compound; space group; system; theory; remark; result
P63mc GaN containing 1.2×10²¹ cm⁻³ of Zn_Ga substitutional defects (2.78% of Ga sites); -; periodic array of neutral dopants, at the undoped r2SCAN lattice, no spin-orbit coupling; LAK on r²SCAN geometries; not checked against measurements; "shift caused by doping in the lowest of the levels split from the top of the valence band -0.295 eV; spectral weight w of the lowest-lying state split from the VB edge 18 %; doping-induced shift of the second-lowest sublevel of the split valence band edge 0.158 eV; share of the valence-band-edge spectral weight in the second-lowest split level 80 %"
interstitially incorporated La in amorphous La2O3; -; charge +3, mean over cells; r²SCAN+rVV10 on r²SCAN geometries; "not checked against measurements; a learned potential made the glass; a saddle is unconfirmed; may be too low, as a lower state was found; a lower path may be missing"; Em for migration 10 Å away from the lowest-energy site 5.68 eV
titanium aluminide; P4/mmm; diffusion of interstitial sulfur, in the fastest direction, along [001], under 1 bar each of H2S and H2, as if the solution stayed dilute and no compound formed; r²SCAN+rVV10 + harmonic transition-state theory on rescaled r²SCAN geometries and vibrations; "not checked against measurements; run without spin, though r2SCAN would give the crystal moments"; "log10 P (permeability in atoms/m/s, T = 100 °C) -12.7; log10 P (permeability in atoms/m/s, T = 400 °C) 2.0; log10 P (permeability in atoms/m/s, T = 800 °C) 9.0"
P42/nmc tetragonal HfO2 containing 6.25% silicon on the metal sites; -; clamped to the polar phase's (001) plane at +1% biaxial strain, in its own lowest orientation, one quasi-random Hf30Si2O64 cell; DFT (LDA); "the same calculation in r2SCAN+rVV10 missed its lab check; the polar phase is strongly distorted; the tetragonal cell is distorted, and is tetragonal only on average"; film energy relative to the polar orthorhombic phase (Pca2_1) film -15.7 meV per formula unit
clean (0001) surface of ruthenium; -; "tricarbonyl(2,3-dimethylbutadiene)ruthenium adsorbed on a full inhibitor layer of pyridine (bound by pyridine → pyridine*; 2.5 per nm²), 1.57 nm² cell"; rev-vdW-DF2//r²SCAN+rVV10; "not checked against measurements; it binds more strongly between the inhibitors"; energy of molecular adsorption, with negative values meaning bound -0.61 eV
zincite (zinc oxide); -; aluminum-on-zinc substitution, charge +1, no free-carrier scattering, 1e20 defects/cm³; HSE06 (partly with r²SCAN force constants) + T-matrix and Boltzmann transport; "the same calculation in r2SCAN missed its lab check on dopants that give free carriers; the longest shear waves are probably too slow"; "avg. phonon-defect scattering rate (ΔM only, f = 0.5 THz) 0.0037 ns⁻¹; avg. phonon-defect scattering rate (ΔM only, f = 1 THz) 0.053 ns⁻¹"
VCl4 → VCl3 + Cl (gas phase); -; -; CCSD(T)//ωB97X-D3(BJ); "not checked against measurements; some of this molecule's thresholds have a large triples correction"; dissociation energy at 0 K 3.19 eV
initially bare bixbyite In2O3(111), after replacing 3.4 O per nm² by 2 Br each; -; reaction O(surface) + 2 HBr(g) → 2 Br(surface) + H2O(g), 1.78 nm² cell; HSE06//r²SCAN+rVV10; "not checked against measurements; a rebuilt layer, which a real surface needn't reach"; "coverage-averaged reaction energy, 0 → this coverage -2.33 eV; mean ΔE_rxn from 1.7 nm⁻² up to this coverage -1.61 eV"
CH3-terminated amorphous SiO2 (4.1 Si-CH3 nm⁻²); -; "surface C atom (bonded to 3 H, and to C of the adsorbate; 1.3 Å above the adsorbate-free surface's top heavy atom) beside reacted 3-hexyne (turned into C7H13 (with CH3 from the slab, on Si)), coverage 0.69 per nm²"; r²SCAN+rVV10; "one small patch, and a learned potential made the glass; other products may be lower"; "carbon–hydrogen bond length 1.09 angstrom; C–C bond length to the adsorbate 1.50 angstrom"
a parallel bilayer of WSe2 in AbA BcB stacking; -; under a vertical pressure of 2 GPa, sites lettered from the bottom, anions in capitals; optB86b-vdW; not checked against measurements; "Δφ (electrostatic potential in vacuum, above minus below) -76.6 mV; rigid-layer shear mode frequency 19.5 1/cm; wavenumber of the rigid-layer breathing mode 34.1 1/cm; splitting between the two highest valence bands at K 91 meV; site-averaged interlayer electrostatic potential difference φ_upper − φ_lower -73.8 mV"
the gas-phase reaction Al(CH3CH(CH3)O)(CH3)2 + SiH(OSiH3)3 → Al(Si(OSiH3)3)(CH3)2 + CH3CH(CH3)OH; -; "second reactant: a molecular model of a hydride; surface modeled: silica"; PBE0-D3(BJ)//ωB97X-D3(BJ); "not checked against measurements; another of the model's groups binds in the highest saddle, which may lie too low"; enthalpy of the singlet transition state for step 2 of 2 relative to the separated reactants at 298 K 98.3 kJ/mol
gas-phase ion-pair formation e⁻ + HfCpF2 → HfF2⁺ + Cp⁻ + e⁻; -; -; B2GP-PLYP-D3(BJ)//ωB97X-D3(BJ); not checked against measurements; minimum energy thermochemically required for the reaction at 0 K 10.28 eV
gas-phase dissociation Te(iPr)Cl → TeCl + iPr; -; -; ωB97M-V//ωB97X-D3(BJ); not checked against measurements; dissociation energy at 0 K 2.08 eV
Bi_6 on graphene; -; lowest heaped or upright form; r²SCAN+rVV10; -; "d_min(Bi-Bi) in the cluster 3.01 angstrom; nearest-neighbor distance to a surface C atom 3.69 angstrom; Q_Bader of the cluster 0.07 e; ms of the cluster (Hirshfeld, net) 0.0 Bohr magnetons; adhesion energy relative to the free cluster frozen in its supported geometry (positive = bound) 0.75 eV"
clean (111) surface of copper; -; inhibitor layer of benzaldehyde (bound by benzaldehyde → C7H5O* + ½ H2), 1.48 nm² cell; RPBE//r²SCAN+rVV10; "r2SCAN+rVV10 missed its lab check on layers' densities and losses; the full layer is unfavourable at 200 °C and 100 Pa; this layer may not form"; saturation density of molecules, until sites are exhausted or further molecules bind over 0.5 eV more weakly than the first 4.0 molecules per nm²
wurtzite gallium nitride; -; aluminum–hydrogen defect pair (Al_Ga–H_i), in its lowest form at each charge; DD-r²SCAN; not checked against measurements; "minimum principal component of the elastic dipole tensor, charge state +1, Fermi level at the valence band maximum (positive for expansion) 5.8 eV; middle of the three eigenvalues of the elastic dipole P, charge state q = +1, Fermi level pinned at the VBM, P > 0 for expansion 5.9 eV; maximum eigenvalue of the elastic dipole tensor Pij for q = +1 and EF = E_VBM (positive = expansive) 7.4 eV"
interstitial F in amorphous In-Ga-Zn oxide (In:Ga:Zn = 1:1:4); -; Fermi level at the conduction band minimum, against ½F2; DFT (r2SCAN); "a learned potential made the glass; not checked against measurements"; σ(E_f) over sites, q = -1 0.18 eV
Rh(CH3NC(CH3)NCH2) adsorbate on the Rh(111) slab; -; -; rev-vdW-DF2; this method missed its lab check; formation energy ΔEf with respect to solid rhodium and gaseous CH4, NH3 and H2 4.63 eV
gaseous Ir(Me-amd)(C2H4)2; -; name: (N,N'-dimethylacetamidinato)bis(ethylene)iridium; binary-encounter-Bethe (BEB) theory on Hartree-Fock orbitals with an ωB97M-V threshold; "not checked against measurements; Hartree-Fock's electronic state may differ from DFT's"; "peak value of the total electron ionisation cross-section Q_ion 31.6 Å²; electron impact energy at maximum σ_ion 74 eV"
water-induced Si–O bond scission in aqueous Si(OH)3-OSi(OH)3 (a molecular model of SiO2); -; 3 further explicit waters, in pure water, associative path; r²SCAN-D4/SMD//B3LYP-D4; "this method missed its lab check; the change with temperature is unreliable"; "per-bond log10 TST rate (rate in s⁻¹) in water alone at T = 80 °C 1.4; per-bond log10 TST rate (rate in s⁻¹) in water alone at T = 160 °C 1.6"
a-TiO2; -; reaction Ti-O + NH3 → Ti-NH2 + H-O of one molecule with one Ti-O bond, at one 1.82 Å bond picked as typical, with the attacked Ti bonded to 5 O, and the leaving O to 2 Ti at an angle of 146° to the bond; PBE0-D3(BJ) on r²SCAN+rVV10 geometries; "a learned potential made the glass; the attacked bond doesn't fully break"; "calculated zone-centre energy gap of the cell at the reaction's saddle point 4.66 eV; calculated Γ-point band gap of the product supercell 4.57 eV"
C2H4/fluorinated α-Al2O3(0001) (15.3 bridging F nm⁻²); -; coverage 0.73 per nm², intact; r²SCAN+rVV10; -; "surface deformation energy 0.00 eV; deformation energy of the adsorbate 0.00 eV; interaction energy between the distorted adsorbate and distorted surface -0.18 eV; non-local dispersion part of the adsorption energy -0.12 eV; ΔZPE_ads 0.02 eV; highest adsorbate harmonic frequency 3221 1/cm"
amorphous gallium-zinc oxide (1:5 Ga:Zn); -; "O atom (bonded to 5 Zn; 3.43 Å from the defect) at interstitial H (charge -1; as H on metal; nearest metals Ga at 1.6 Å, Zn at 2.0 Å, Zn at 2.8 Å, Zn at 2.9 Å and Zn at 3.1 Å)"; LAK on r²SCAN geometries; "such values missed their lab check; a learned potential made the glass; usually not the lowest form at this charge; includes a lasting rearrangement of the glass; the sign means little, as η is near 1"; ¹⁷O quadrupole coupling constant (C_Q) 1.56 MHz
amorphous In-Zn oxide (In:Zn = 5:1); -; O atom (bonded to 3 In and 1 Zn at 2.03 to 2.21 Å), defect-free, quenched sample 1; DFT (r2SCAN); "such values missed their lab check; a learned potential made the glass; the sign means little, as η is near 1"; "¹⁷O quadrupole coupling constant (C_Q) 2.04 MHz; asymmetry parameter η of the electric field gradient tensor 0.91"